{"compound": "substitutional Ta on Ni sites at the Σ3 (112)[11̄0] STGB in CsCl-structured NiAl", "system": "areal solute density 1.24 atoms/nm²", "method": "r2SCAN", "remark": "not checked against measurements", "segregation energy relative to the equivalent site in bulk NiAl (negative if bound), most stable site [eV]": -0.85}